{"formula": "YPt7Sn2P2", "sg": "I4/mmm", "xc": "r2SCAN", "imaginary part of the interband dielectric function at 0.5 eV": 60, "imaginary part of the interband dielectric function at 0.75 eV": 52, "imaginary part of the interband dielectric function at 1 eV": 39, "imaginary part of the interband dielectric function at 1.25 eV": 29, "imaginary part of the interband dielectric function at 1.5 eV": 20, "imaginary part of the interband dielectric function at 2 eV": 26}